monoclinic ZrO2, ruthenium substitutional on zirconium (RuZr), charge -1, spin 1/2, about C1 symmetry by PBEsol on HSE06 geometries => net spin on all the O atoms 0.18 electrons, net spin on all the Ru atoms 0.81 electrons, net spin on all the Zr atoms 0.02 electrons
hydroxylated α-cristobalite SiO2(101) with 4.9 single silanols per nm², reaction O-ZnMe* + O3 → O-Zn(OOOMe)* (oxidant's insertion; following O-H* + ZnMe2 → O-ZnMe* + CH4; the grafted Zn is bonded to one O of the surface), 1.63 nm² cell by RPBE//r²SCAN+rVV10 (remark: not checked against measurements) => reaction energy (from the separated reactants to the product) -1.62 eV
LiF(100) facet, ligand transfer F* + Ga(CH3)3 → CH3* + GaF(CH3)2, which hands CH3 to a top Li atom (originally bonded to 5 F), 1.18 nm² cell by r²SCAN+rVV10 (remark: this method missed its lab check on barriers; no saddle was found; the ligand ends on another atom) => activation barrier (from the adsorbed state) 3.03 eV
4H-SiC, fluorine–gallium defect pair (F_{i}–Ga_{Si}), 4H polytype, charge -1, spin 1/2, on the hexagonal site of Si, about C1 symmetry, nucleus: C with 4 Si at 1.88 to 1.89 Å, 2.81 Å from the atom with the most spin by r²SCAN on HSE06 geometries (remark: this charge is never the stable one) => net spin on the atom (in its Voronoi cell) 0.054 electrons